DFT results

Q: What does PBEsol give for Ti4CN in I-4m2?
A: The formation energy is -1.07 eV per atom.

Task: estimate the r2SCAN+rVV10 result for Ge2ZnO2Cl2 in C2/m, monoclinic.
Answer: formation energy -1.29 eV per atom

Task: estimate the LDA result for ZnY2Pd3 in P4/mmm, tetragonal.
Answer: formation energy -0.74 eV per atom

Task: estimate the r²SCAN result for Ag4AlGaB2S8 in C2.
Answer: formation energy -0.56 eV per atom

Task: estimate the MACE-MPA-0 (machine-learned potential) result for EuNi4Sb2 in P4_2/mnm, tetragonal.
Answer: formation energy -0.35 eV per atom

Task: estimate the LDA result for SrPdPt2O6 in Cmmm, orthorhombic.
Answer: formation energy -1.40 eV per atom

Q: What does r²SCAN give for MgCdSTe in R3m?
A: The formation energy is -0.95 eV per atom.

Q: What does HSE06 give for K4LiCuAsBi in Cm, monoclinic?
A: The formation energy is -0.45 eV per atom.

Q: What does HSE06+D3(BJ) give for Ca2CrO3Cl in P4/nmm, tetragonal (remark: doubtful: it includes the strain energy of another functional's geometry)?
A: The formation energy is -2.78 eV per atom.

Task: estimate the MACE-MPA-0 (machine-learned potential) result for V2CrMn in Fm-3m, cubic.
Answer: formation energy -0.20 eV per atom

Q: What does RPA@r2SCAN give for AlB4N5 in I-4, tetragonal (remark: doubtful: it includes the strain energy of another functional's geometry)?
A: The formation energy is -1.17 eV per atom.

Task: estimate the r²SCAN result for Pb4CdS5 in R-3m, rhombohedral.
Answer: formation energy -0.67 eV per atom